1. CaTiSiO5 in C2/c, (100) plane strained biaxially by +1.5%: DFT (PBEsol) ΔE vs. the undeformed cell 4.978 meV/atom, mean in-plane stress (negative in compression) 4.826 GPa
2. Co2SiO4 in Fd-3m: DFT (PBE) length of lattice vector a 8.157 Å, density 5.138 g cm⁻³, nearest-neighbor distance averaged over all atoms 1.788 Å, shortest bond length from Co to its first coordination sphere 2.101 Å, maximum distance from Co to its first-shell neighbors 2.101 Å; vs expt.: a = 8.137 Å (spinel), density = 5.17 g/cm³ (spinel)
3. Ge7C in C2/m: optB88-vdW mean density of states in a window of roughly ±0.4 eV centred on EF 0.117 states/eV per atom
4. LaLuTa2S8 in Cm: DFT (PBE) average electron effective mass 0.52 m_0
5. ordered HgS0.6Se0.4 in I-4m2: DFT (PBEsol) formation enthalpy -0.20 eV per atom
6. CsCl-type RhMg in Pm-3m: MACE-MPA-0 (machine-learned potential) polycrystalline longitudinal elastic wave velocity vl 5.165 km s⁻¹, speed of sound (shear waves, polycrystal) 2.888 km s⁻¹, Debye temperature ΘD from the average sound velocity 384.8 K
7. TiGeO4 in Pnc2: SCAN calculated smallest valence-to-conduction band gap at the same k-point 3.132 eV
8. SiSe2 in Ibam, -3.6% uniaxial strain along [001], other dimensions held: PBE+D3(BJ) average electron effective mass 0.54 m_0